Calculated properties

Calculations on C₁₀H₁₈Br₂N₄S₂Sn (P1̄, triclinic) with r²SCAN+D3(BJ) yield a lowest ω_opt(Γ) (< 0 if imaginary) of 36.65 cm⁻¹.
Calculations on InNi₄ (Immm, orthorhombic) with MACE-MPA-0 (machine-learned potential) (remark: doubtful: it relaxed to a cell whose proportions differ from the given one's by over 8%) yield a lowest ω_opt(Γ) (< 0 if imaginary) of 103.3 cm⁻¹.
With MACE-MPA-0 (machine-learned potential), we obtain for Ca₂TiSnO₆ (Fm3̄m, cubic) a lowest ω_opt(Γ) (< 0 if imaginary) of -222.3 cm⁻¹.
Calculations on RbCsAg₂Te₂ (P3̄m1, trigonal) with PET-MAD-S 1.6 (machine-learned potential) yield a lowest ω_opt(Γ) (< 0 if imaginary) of 35.87 cm⁻¹.
Calculations on MnFe₈Pt₃ (Pmmm, orthorhombic) with DFT (r2SCAN) (remark: not the ground state; doubtful: it relaxed to a cell whose proportions differ from the given one's by over 8%) yield a lowest ω_opt(Γ) (< 0 if imaginary) of 75.34 cm⁻¹.
Calculations on TlAgMnSnCl₆ (R3, rhombohedral) with MACE-MPA-0 (machine-learned potential) yield a lowest ω_opt(Γ) (< 0 if imaginary) of 29.71 cm⁻¹.
With DFT (PBEsol), we obtain for BaZn2Bi2 (P-3m1) a lowest ω_opt(Γ) (< 0 if imaginary) of 25.79 cm⁻¹.
Calculations on AgAuPbO2 (C2/c) with MACE-MPA-0 (machine-learned potential) yield a lowest ω_opt(Γ) (< 0 if imaginary) of 28.26 cm⁻¹.
With hybrid DFT (HSE06), we obtain for Hf₅Ga₄ (P6₃/mcm, hexagonal) a lowest ω_opt(Γ) (< 0 if imaginary) of 24.37 cm⁻¹.
Calculations on CaNbNO₂ (I4/mcm, tetragonal) with PET-OMat-S (machine-learned potential) yield a lowest ω_opt(Γ) (< 0 if imaginary) of -300.4 cm⁻¹.
With SevenNet-0 (machine-learned potential), we obtain for TiFe₂Cd (P4/mmm, tetragonal) (remark: doubtful: it relaxed to a cell whose proportions differ from the given one's by over 8%) a lowest ω_opt(Γ) (< 0 if imaginary) of 100.1 cm⁻¹.
Calculations on TiNbGaC (P6̄m2, hexagonal) with PET-OMat-S (machine-learned potential) yield a lowest ω_opt(Γ) (< 0 if imaginary) of 84.76 cm⁻¹.
With rVV10, we obtain for CH₄N₂O (P2₁2₁2, orthorhombic) (P = 0.5 GPa) a lowest ω_opt(Γ) (< 0 if imaginary) of 103.6 cm⁻¹.
With BEEF-vdW, we obtain for CaZrSeO₆ (P312, trigonal) a lowest ω_opt(Γ) (< 0 if imaginary) of 66.66 cm⁻¹.
With r²SCAN+D3(BJ), we obtain for C₇H₆N₄S (P1̄, triclinic) a lowest ω_opt(Γ) (< 0 if imaginary) of 48.39 cm⁻¹.
Calculations on C₁₇H₁₀FN₃O₂ (P1̄, triclinic) (P = 1.5 GPa) with r²SCAN+D3(BJ) yield a lowest ω_opt(Γ) (< 0 if imaginary) of 38.68 cm⁻¹.
Calculations on Ti₃Pt (Pm3̄m, cubic) with SevenNet-l3i5 (machine-learned potential) yield a lowest ω_opt(Γ) (< 0 if imaginary) of 118.8 cm⁻¹.
With r²SCAN+D3(BJ), we obtain for C20H8S2 (P21/c) (at 4.5 GPa) a lowest ω_opt(Γ) (< 0 if imaginary) of 27.83 cm⁻¹.
With PET-OMat-S (machine-learned potential), we obtain for Au₂In₂S₃Te (C2, monoclinic) a lowest ω_opt(Γ) (< 0 if imaginary) of 37.15 cm⁻¹.
With hybrid DFT (HSE06), we obtain for WMn₄Al (F4̄3m, cubic) (remark: doubtful) a lowest ω_opt(Γ) (< 0 if imaginary) of -93.65 cm⁻¹.
With SevenNet-l3i5 (machine-learned potential), we obtain for RuNiCu₅Al (Pmm2, orthorhombic) a lowest ω_opt(Γ) (< 0 if imaginary) of 94.65 cm⁻¹.
Calculations on RuAgPtNiAl₄ (Pmmm, orthorhombic) with DFT (PBEsol) yield a lowest ω_opt(Γ) (< 0 if imaginary) of 80.89 cm⁻¹.
Calculations on Pt₃AgCd₂ (P4/mmm, tetragonal) with PET-OMAD-S (machine-learned potential) yield a lowest ω_opt(Γ) (< 0 if imaginary) of 57.93 cm⁻¹.
Calculations on RuAuNi₄Si₆ (Pmm2, orthorhombic) with DFT (PBEsol) yield a lowest ω_opt(Γ) (< 0 if imaginary) of 63.29 cm⁻¹.